* the reaction WOF2* → WF2* + O* on Si-terminated tetragonal WSi2(112): harmonic transition-state theory on r2SCAN+rVV10//rev-vdW-DF2 (remark: the same calculation in rev-vdW-DF2 missed its lab check on barriers; the surface itself rearranges) log10 kb (s⁻¹ per site, unit coverages) at 300 °C 1.0
* the reaction Si2H6* → SiH3SiH2* + H* on Ru(0001) precovered with 1.9 acac per nm², 1.59 nm² cell, acac: acetylacetonate: harmonic transition-state theory on optB88-vdW//rev-vdW-DF2 (remark: the same calculation in rev-vdW-DF2 missed its lab check on clean surfaces' barriers; an adsorbate has partly split; an adsorbed state may be short-lived) log10 kb (s⁻¹ per site, unit coverages) at 300 °C 12.1
* surface reaction BN_ads → B_ads + N_ads on the Si termination of PtSi(011) (cell parameters b < a < c): harmonic transition-state theory on optB88-vdW//rev-vdW-DF2 (remark: the same calculation in rev-vdW-DF2 missed its lab check on barriers; the surface itself rearranges; a lower minimum than the products' lies just after the saddle; the barrier may be far too high, as the path may not begin at the reactant's lowest pose) log10 kb (s⁻¹ per site, unit coverages) at 300 °C 10.3
* the reaction AlH(N(CH3)3)* → AlH* + N(CH3)3* on Al/Ir-terminated IrAl(110): harmonic transition-state theory on r2SCAN+rVV10//rev-vdW-DF2 (remark: the same calculation in rev-vdW-DF2 missed its lab check on barriers; the saddle has no imaginary mode on a rigid slab) log10 kb (s⁻¹ per site, unit coverages) at 300 °C 7.1
* the reaction cyclo[CH2CH2CH2CH2CH2]* → cyclo[CH2CH2CH2CH2CH]* + H* on Al/Ni-terminated NiAl(110): harmonic transition-state theory on RPBE//rev-vdW-DF2 log10 kb (s⁻¹ per site, unit coverages) at 300 °C 8.0, common logarithm of the reaction probability per molecule striking the surface from the gas at 300 °C -19.0
* the reaction Al(C2H5)3F* + TiF3* → Al(C2H5)2F* + Ti(C2H5)F3* on Al-terminated γ-TiAl(110): harmonic transition-state theory on r2SCAN+rVV10//rev-vdW-DF2 (remark: the same calculation in rev-vdW-DF2 missed its lab check on barriers; the slab's lower magnetic state isn't used) log10 kb (s⁻¹ per site, unit coverages) at 300 °C -1.4
* surface reaction MoF4(a) → MoF3(a) + F(a) on the Si termination of hexagonal MoSi2(10-11): harmonic transition-state theory on r2SCAN+rVV10//rev-vdW-DF2 (remark: the same calculation in rev-vdW-DF2 missed its lab check on barriers; the surface itself rearranges; a bond is so stretched that an adsorbate may be little more than its pieces) log10 kb (s⁻¹ per site, unit coverages) at 300 °C -0.8
* the reaction TaH* → Ta* + H* on Si-terminated TaSi2(10-12): harmonic transition-state theory on rev-vdW-DF2 (remark: this method missed its lab check on barriers) log10 kb (s⁻¹ per site, unit coverages) at 300 °C 10.7
* Ti(CH3)Br3(a) + H(a) → TiBr3(a) + CH4(a) on Al3Ti(110) (Al-terminated): harmonic transition-state theory on optB88-vdW//rev-vdW-DF2 (remark: the same calculation in rev-vdW-DF2 missed its lab check on barriers; the program warned about an electronic state) log10 kb (s⁻¹ per site, unit coverages) at 300 °C 0.1
* decomposition of chemisorbed or physisorbed CH3O to surface-bound CH3 and O on Si/Ti-terminated Ti5Si3(0001): harmonic transition-state theory on optB88-vdW//rev-vdW-DF2 (remark: the same calculation in rev-vdW-DF2 missed its lab check on barriers; the program warned about an electronic state; an adsorbed atom has sunk below the surface) log10 kb (s⁻¹ per site, unit coverages) at 300 °C -18.3
* the reaction SiH4* → SiH3* + H* on Ni/Si-terminated NiSi(010) (axes b < a < c): harmonic transition-state theory on optB88-vdW//rev-vdW-DF2 (remark: the same calculation in rev-vdW-DF2 missed its lab check on barriers; a pose with a barely broken bond is lower) log10 kb (s⁻¹ per site, unit coverages) at 300 °C 7.1
* Mo(NH3)(PF3)* → Mo(PF3)* + NH3* on the Mo/N-terminated β-Mo2N(001) surface: harmonic transition-state theory on RPBE//rev-vdW-DF2 (remark: the program warned about an electronic state) log10 kb (s⁻¹ per site, unit coverages) at 300 °C 8.8
* NH3(a) + Cl(a) → NH2(a) + HCl(a) on RuAl(100) (Al-terminated): harmonic transition-state theory on RPBE//rev-vdW-DF2 log10 kb (s⁻¹ per site, unit coverages) at 300 °C 10.6
* the reaction CH* → C* + H* on Co/Si-terminated CoSi(100): harmonic transition-state theory on RPBE//rev-vdW-DF2 (remark: the surface itself rearranges) log10 kb (s⁻¹ per site, unit coverages) at 300 °C 8.1
* scission of surface-bound Mo(PF2)2(PF3)3 into surface-bound Mo(PF2)(PF3)3 and PF2 on Mo(110): harmonic transition-state theory on r2SCAN+rVV10//rev-vdW-DF2 (remark: the same calculation in rev-vdW-DF2 missed its lab check on barriers; the path may not begin at the reactant's pose) log10 kb (s⁻¹ per site, unit coverages) at 300 °C 8.0
* reaction TiCpCl2* → TiCl2* + (Cp)* on Si-terminated C54-TiSi2(111): harmonic transition-state theory on r2SCAN+rVV10//rev-vdW-DF2 (remark: the same calculation in rev-vdW-DF2 missed its lab check on barriers; the surface itself rearranges; the saddle is mainly another motion than the bond's breaking) log10 kb (s⁻¹ per site, unit coverages) at 300 °C 8.6
* the reaction AlH(N(CH3)3)* → Al(N(CH3)3)* + H* on Rh(111): harmonic transition-state theory on RPBE//rev-vdW-DF2 log10 kb (s⁻¹ per site, unit coverages) at 300 °C 12.4
* the reaction Al(N(CH3)2)2* + CuCl* → Al(N(CH3)2)2Cl* + Cu* on Al-terminated θ-CuAl2(001): harmonic transition-state theory on rev-vdW-DF2 (remark: this method missed its lab check on barriers; the surface itself rearranges; the barrier may be too low, as DFT didn't follow the whole path) log10 kb (s⁻¹ per site, unit coverages) at 300 °C 5.4
* the reaction AlFI2* → AlI2* + F* on Al/Co-terminated CoAl(110): harmonic transition-state theory on r2SCAN+rVV10//rev-vdW-DF2 (remark: the same calculation in rev-vdW-DF2 missed its lab check on barriers; a bond is so stretched that an adsorbate may be little more than its pieces; the energy of spin polarization is rev-vdW-DF2's; the barrier may be too low, as DFT didn't follow the whole path; the slab's lower magnetic state isn't used) log10 kb (s⁻¹ per site, unit coverages) at 300 °C 4.8
* H atom transfer from adsorbed CH3NH2 to the Al-terminated Al3Ta(110) surface, leaving CH2NH2*: harmonic transition-state theory on rev-vdW-DF2 (remark: this method missed its lab check on barriers; a lower minimum than the products' lies just after the saddle) log10 kb (s⁻¹ per site, unit coverages) at 300 °C 2.9
* *CH3I → *CH3 + *I over Cu(111): harmonic transition-state theory on RPBE//rev-vdW-DF2 log10 kb (s⁻¹ per site, unit coverages) at 300 °C 0.5, common logarithm of the reaction probability per molecule striking the surface from the gas at 300 °C -9.8
* the reaction AlHF2* → AlHF* + F* on Al/Rh-terminated RhAl(110): harmonic transition-state theory on RPBE//rev-vdW-DF2 (remark: a bond is so stretched that an adsorbate may be little more than its pieces) log10 kb (s⁻¹ per site, unit coverages) at 300 °C 8.7
* SiClI* ⟶ SiCl* + I* at the Ni-terminated (100) facet of δ-phase Ni2Si (lattice constants b < a < c): harmonic transition-state theory on rev-vdW-DF2 (remark: this method missed its lab check on barriers; the saddle has no imaginary mode on a rigid slab) log10 kb (s⁻¹ per site, unit coverages) at 300 °C 6.7
* reaction W((CH3)3CN)(N(CH3)2)* → W((CH3)3CN)* + N(CH3)2* on W(110): harmonic transition-state theory on rev-vdW-DF2 (remark: this method missed its lab check on barriers; a bond is so stretched that an adsorbate may be little more than its pieces; a ligand is bound by another atom than usual) log10 kb (s⁻¹ per site, unit coverages) at 300 °C 4.2